Computed values

crystal & symmetry & system & method & remark & formation enthalpy [eV atom⁻¹] \\
\hline
MgAs2 & No. 64 & - & DFT-HSE06 & doubtful: it includes the strain energy of another functional's geometry & -0.39 \\
MgNa2SnS4 & P-42m & - & DFT-HSE06 & - & -1.04 \\
Ba2SrTa2O8 & No. 166 & - & DFT-PBEsol & - & -3.02 \\
BaCaCu2As2 & P-3m1 & - & DFT-PBEsol & - & -0.79 \\
Ag2Sn & No. 63 & - & PET-OMAD-S (machine-learned potential) & - & -0.02 \\
Ca2LaInSi & No. 107 & - & DFT-r2SCAN & - & -0.44 \\
AgCu2Sn4 & No. 166 & - & MS1 & doubtful: it includes the strain energy of another functional's geometry & -0.05 \\
Se3S & No. 5 & C2 atomic arrangement with 50% mixed pairs & DFT (LDA) & doubtful: it includes the strain energy of another functional's geometry & 0.11 \\